DFT results

crystal  space group  system  experimental value  functional  remark  result
F1 O3 Sc1 Sr2  P4/nmm, no. 129  -  -  r2SCAN  -  hole effective mass (harmonic mean over directions) 1.700 m_0
scandium gallium nitride (Sc$_3$Ga$_2$N$_5$)  I$\bar{4}$m2, no. 119  -3.6% biaxial strain in the (001) plane, other dimensions held  -  SCAN+rVV10  -  hole effective mass (harmonic mean over directions) 0.960 m_0
SnS2  -  sheet, +1.2% biaxial strain in its plane  -  LDA  -  hole effective mass (harmonic mean over directions) 0.444 m_0; strain energy E$_s$ 2.752 meV per atom; mean normal membrane stress (tension positive) 1.103 N/m
As3 B7 Sb4  R3, no. 146  -3.6% biaxial strain in the (0001) plane  -  mTASK  -  hole effective mass (harmonic mean over directions) 0.196 m_0
15R-ZnS  -  -1.5% uniaxial strain along [0001]  unstrained ZnS (phase not stated): hole mass = 0.58 m_e  PBEsol  -  hole effective mass (harmonic mean over directions) 0.399 m_0; strain energy E$_s$ 1.830 meV per atom; σ (uniaxial, tension positive) -1.860 GPa
C14Cl8S2  P21/c  -  -  rVV10  -  hole effective mass (harmonic mean over directions) 1.906 m_0
calcium scandium silver sulfide (Ca$_2$ScAgS$_4$)  P2/m, no. 10  -  -  GLLB-SC  -  hole effective mass (harmonic mean over directions) 0.664 m_0
P4 Rh4 S1 Se3  R3, no. 146  -  -  PBEsol  -  hole effective mass (harmonic mean over directions) 0.372 m_0
C6H8N8O8  C2/m  at 1.5 GPa  -  LDA  -  hole effective mass (harmonic mean over directions) 1.244 m_0
yttrium gallium scandium nitride (Y$_4$GaScN$_6$)  C2/m, no. 12  -  -  r2SCAN  -  hole effective mass (harmonic mean over directions) 0.445 m_0
CaSn2Se3  P-3m1  -  -  LDA  doubtful: the gap is so narrow that the bands may be inverted  hole effective mass (harmonic mean over directions) 0.149 m_0
magnesium mercury zinc sulfide (MgHg$_4$Zn$_3$S$_8$)  P3m1, no. 156  -  -  GAM  -  hole effective mass (harmonic mean over directions) 0.386 m_0
magnesium mercury sulfide (MgHgS$_2$)  C2/c, no. 15  -  -  LDA  -  hole effective mass (harmonic mean over directions) 0.609 m_0
Mg1 P1 Se3  R$\bar{3}$, no. 148  -  -  TM  -  hole effective mass (harmonic mean over directions) 0.862 m_0
C$_4$H$_{11}$NO$_2$  P2$_1$/c, no. 14  -  -  LDA  -  hole effective mass (harmonic mean over directions) 1.687 m_0
GaYN2  P-3m1  -  -  r2SCAN+D3(BJ)  -  hole effective mass (harmonic mean over directions) 0.798 m_0